DFT results

Compound	Symmetry	Case	Theory	Remark	Highest power factor over relaxation time (300 K) [×10¹⁰ W/(m K² s)]	Highest power factor over relaxation time (600 K) [×10¹⁰ W/(m K² s)]	Highest power factor over relaxation time (900 K) [×10¹⁰ W/(m K² s)]
Sr$_2$CaMoO$_6$	Pmmn	p-type carriers	r2SCAN + SOC	-	14	36	49
MgSnAsP	Cc	p-type carriers	r2SCAN + SOC	-	11	37	61
LiGa	Fd-3m	holes	r2SCAN + SOC	The undoped crystal's own electrons and holes change the coefficient by 10 μV/K or more up to 10²⁰ per cm³ at 300 K, up to 10²⁰ at 600 K and up to 10²⁰ at 900 K, and the second set's often at heavier doping and lower temperature too. Those values, of which some even have their sign reversed, hang on the overlap, and on giving electrons and holes the same relaxation time. r2SCAN can close a real gap. HSE06 gives these bands no gap	4.4	14	26
K3(SeO4)F	I4/mcm	holes	r2SCAN + SOC	-	22	26	24